At the LDA level, polar orthorhombic (Pca21) Hf0.5Zr0.5O2 with Ti on 3.12% of the cation sites (stress-free, one quasi-random Zr16Hf15TiO64 cell, uniform polarization reversal with the polar and spacer layers swapping roles) (remark: not checked against measurements; another path to the same state is lower) shows a switching barrier of 135.7 meV per formula unit.
According to r2SCAN on HSE06 geometries, an As–Al defect pair (AsSi–AlSi) in quartz (silica) in P3_221 (charge +1, spin 1/2, about C1 symmetry, nucleus: O with 2 Si at 1.59 to 1.63 Å, 2.58 Å from the atom with the most spin) (remark: HSE06, which gave the structure, may spread the hole too far) has a quadrupole coupling eQVzz/h of ¹⁷O of -4.86 MHz and a net spin on the atom (in its Voronoi cell) of 0.082 electrons.
At the r2SCAN+rVV10 level, the band of the N-C stretch of CH3 bonded to N (mixed with the C-C stretch of CH3 bonded to C; 3 modes per cell) at the reacting site after the step Si-H* + Hf(NEtMe)4 → Si-Hf(NEtMe)3* + HNEtMe on H-passivated Si(111) surface with one H bonded to each top-layer Si (in-plane cell area of 1.2 nm²) (remark: the product may have lower forms) shows a mean length of the stretching bonds of 1.454 Å, a Cartesian force constant between the bond's two atoms (along the bond) of 19.5 eV/Å² and a share of the named motion in the band of 30 %.
At the PBEsol ΔSCF on r2SCAN+rVV10 geometries level, a surface W atom (bonded to 10 W, and to C of the adsorbate; 0.1 Å above the adsorbate-free surface's top heavy atom) beside intact adsorbed MeCHO on uncovered (110) face of tungsten (surface concentration Γ = 0.88 nm⁻²) (remark: its lab check passed, but had no case like this) shows a core-level W 4f7/2 binding energy (from the Fermi level, calibrated to one measured line) of 31.28 eV and a core-level W 4f7/2 binding-energy shift (relative to the substrate's own line) of -0.11 eV.
At the HSE06 on r2SCAN geometries level, an O atom (bonded to 2 In and 1 Zn at 1.99 to 2.07 Å) in amorphous 3:1:2 indium-gallium-zinc oxide (pristine, quenched model 6) (remark: such values missed their lab check; a learned potential made the glass) shows a quadrupole coupling C_Q of ¹⁷O of -4.72 MHz.
At the r2SCAN-D4//ωB97X-D3(BJ) level, the gas-phase dissociation SiCpMe2 → SiCpMe + CH3 (remark: not checked against measurements) shows a bond dissociation energy at 0 K of 2.15 eV.
According to scalar-relativistic PBE0, an isolated neutral N–Pd atom pair (lowest potential curve found, separated-atom asymptote set to zero) (remark: not checked against measurements) has an interaction energy (0.15 Å apart) of 10553.1 eV, an interaction energy (0.2 Å apart) of 6185.0 eV, an interaction energy (0.25 Å apart) of 3868.2 eV, an interaction energy (0.3 Å apart) of 2523.3 eV, an interaction energy (0.35 Å apart) of 1716.8 eV and an interaction energy (0.4 Å apart) of 1215.2 eV.
At the HISS + one-dimensional multiphonon theory with HSE06 coupling level, interstitial F in monoclinic HfO2 in P21/c (net spin 2 μB at charge +1 and 1 μB at charge 0, in a metastable form at charge 0) (remark: the same atoms are lower as another defect; the host also self-traps holes; from an extrapolated curve; near or past the s-wave limit, so it only shows fast capture; such values missed their lab check badly, and real capture can be far faster) shows a direct multiphonon capture cross-section at 300 K (hole capture at charge 0) of 1.5e-14 cm².
At the rev-vdW-DF2//r2SCAN+rVV10 level, the etch step ClF3(g) → Cl (on 2 Ru) + F (on 1 Ru) + 2 F (each on 2 Ru) (ClF3 breaking its Cl-F bond) on bare Ru(10-10) (0.92 nm² cell) (remark: not checked against measurements; its electronic state is in doubt; r2SCAN+rVV10's magnetism here may be an artefact) shows a reaction energy (from the separated reactants to the product) of -9.68 eV.
According to r²SCAN, an O atom (bonded to 1 In and 2 Zn; 3.04 Å from the defect) at interstitial H (charge -1; as H on metal; nearest metals Zn at 1.7 Å, In at 2.0 Å, Zn at 2.7 Å, In at 2.8 Å and In at 3.2 Å) in amorphous In-Zn-O with In:Zn = 2:1 (remark: not checked against measurements; a learned potential made the glass; usually not the lowest form at this charge; without the cell's charged background, about 0.2 eV higher per unit of positive charge; with the core hole its sign may differ) has an initial-state O 1s binding-energy shift (relative to its element's mean in the defect-free film) of -0.47 eV and an initial-state O 1s binding-energy shift (relative to the same atom without the defect) of 0.10 eV.
At the r²SCAN level, a suspended (100)-oriented film, 2.99 nm in thickness, of Nb (niobium) in Im-3m (18-atomic-layer film with current flowing along [011] at 300 K) (remark: not checked against measurements) shows a ballistic conductance per width of 51.6 G₀/nm, a ballistic conductance per cross-sectional area of 1.34 ×10¹⁵ S/m², a ratio to the bulk's ballistic conductance per area of 0.725 and a ratio to the bulk's conductivity (at the same constant relaxation time) of 0.631.
According to optB88-vdW//rev-vdW-DF2, the surface reaction CH3OH_ads → CH3_ads + OH_ads over Rh(211) (remark: not checked against measurements) has a reaction energy (each species adsorbed separately) of -0.85 eV.